Calculated properties

According to r2SCAN+rVV10, H/Rh(111) with 5.4 H atoms nm⁻² adsorbed on the originally clean surface (0.75 nm² surface cell) (remark: from a provisional projection; its electronic state is in doubt; r2SCAN+rVV10's magnetism here may be an artefact) has a ⟨ICOHP⟩ of intact Rh–Rh back bonds, before modification, surface Rh sites taking up 1 added H of -1.27 eV and a post-modification mean ICOHP of surviving Rh-Rh back bonds at surface Rh bonded to 1 added H of -1.20 eV.